DFT results

Formula & Symmetry & System & Theory & Remark & Formation energy E$_{f}$ [eV] \\
\hline
Ni$_{3}$Mo & P6$_{3}$/mmc, hexagonal & neutral Mo vacancy, 24-atom cell, Ni-rich & vdW-DF-C09 & doubtful: it includes the strain energy of another functional's geometry & 1.43 \\